According to r²SCAN, tetragonal Au2Cu2Sn (space group P4/mbm, No. 127) has a DOS within ~0.2 eV of E_F of 0.231 states/eV per atom.
According to rVV10, monoclinic SnGe7Se7Te (space group Pm, No. 6) has a cell parameter a of 9.008 Å, a length of lattice vector b of 4.037 Å and a lattice parameter c of 11.56 Å.
According to HSE06, the (10-10) surface of TaWN (space group P31m) (18.0 Å film) has a DOS within ~0.2 eV of E_F of 0.393 states/eV per atom.
At the HSE06 level, tellurium replacing selenium in cubic BeZn3Se4 (space group P-43m, No. 215) (1 in every 16 substituted) shows a calculated largest gap near E_F of 2.797 eV and a calculated energy gap between occupied and unoccupied states of 2.797 eV.